{"compound": "wurtzite zinc oxide", "space_group": "No. 186", "system": "(Cu_Zn–Na_Zn) defect complex, defect charge 0, Cs point symmetry", "method": "HSE06 at r2SCAN's lattice", "mean distance from Na to 4 O neighbours (for the defect's Na) [Å]": 2.190}